DFT results

pristine α-Al$_2$O$_3$(0001), reaction Al* + 3 HCl(g) + 2 THF(g) → Al vacancy holding 3 H + AlCl3(THF)2(g) at a top Al atom (originally bonded to 3 O), cell area 1.37 nm² by HSE06-D3(BJ)//r2SCAN+rVV10 (remark: not checked against measurements) => overall reaction energy, normalised to the number of atoms removed -3.42 eV
SrF2(111), reaction Sr* + 2 F* + 2 Ga(NMe2)3(g) → Sr vacancy + Sr(NMe2)2(g) + 2 GaF(NMe2)2(g) at a top Sr atom (originally bonded to 7 F), 1.29 nm² cell by HSE06-D3(BJ)//r2SCAN+rVV10 (remark: r2SCAN+rVV10 missed its lab check on which materials etch) => overall reaction energy, normalised to the number of atoms removed 8.56 eV